## Ru3Ni (space group No. 25), (001)-plane biaxial strain: +1.5%
WC results
D(E) averaged from about 0.2 eV below to about 0.2 eV above EF: 1.031 states/eV per atom
average electron speed at the Fermi level: 3.530 10⁵ m/s

## AgNi2IO6 (space group No. 146)
HSE06 results
remark: not the ground state
magnetization M: 0.4 μB per atom